Computed values

compound, symmetry, system, theory, remark, result
HfTi2Al4, I4/mmm, "In on the Al site (In_{Al}), 1 of 16 replaced", MS-PBEl, -, mean density of states in a window of roughly ±0.4 eV centred on EF 0.693 states/eV per atom
Zr3Ti3C2N4, Pmm2, -, rMS-RPBEl, -, mean density of states in a window of roughly ±0.4 eV centred on EF 0.325 states/eV per atom
La4Rh, I4_1/amd, -, hybrid DFT (HSE06), -, mean density of states in a window of roughly ±0.4 eV centred on EF 0.936 states/eV per atom
RuCo2Ni3Cu2, C2/m, -, DFT (r2SCAN), -, mean density of states in a window of roughly ±0.4 eV centred on EF 0.822 states/eV per atom; spin polarization near EF -47.08 %; maximum site-projected spin moment 2.056 μ_B; ΔE_mix vs. Immm RuNi5Cu2 and Immm RuCo5Cu2 3.641 meV per atom
GaAl2C, P63/mmc, "Si substituting for Ga, 5.56% Si", hybrid DFT (HSE06), -, mean density of states in a window of roughly ±0.4 eV centred on EF 0.146 states/eV per atom
HfTiMo2W2O18, I4mm, -, HISS, "doubtful: the cells may be in different spin or electronic states, so their differences needn't come from the stated change", mean density of states in a window of roughly ±0.4 eV centred on EF 0.141 states/eV per atom; maximum site-projected spin moment 1.501 μ_B
Ca3Sc2HfAs6, C2/m, -, r2SCAN+SOC, -, mean density of states in a window of roughly ±0.4 eV centred on EF 0.418 states/eV per atom
Sr2Rh3AgSb4, P-4m2, -, mBEEF, -, mean density of states in a window of roughly ±0.4 eV centred on EF 0.534 states/eV per atom
Ge3Sb2SeTe5, P1, "Sn substituting for Ge (site 2 of 3), 1 in 9", BEEF-vdW, doubtful, mean density of states in a window of roughly ±0.4 eV centred on EF 0.269 states/eV per atom
BaIrZnIn, R3m, "neutral native Ba interstitial (Ba_{i}), 32 atoms/cell", DFT-PBEsol, -, mean density of states in a window of roughly ±0.4 eV centred on EF 0.595 states/eV per atom
ZrPdAg, P4/nmm, "Hf on the Zr site (Hf_{Zr}), 1 of 8 replaced", v2-sregTM, -, mean density of states in a window of roughly ±0.4 eV centred on EF 0.630 states/eV per atom
4Ha-niobium diselenide, -, "Rh on the Nb site (Rh_{Nb}) (site 2 of 3), 1 of 12 replaced", BEEF-vdW, -, mean density of states in a window of roughly ±0.4 eV centred on EF 0.720 states/eV per atom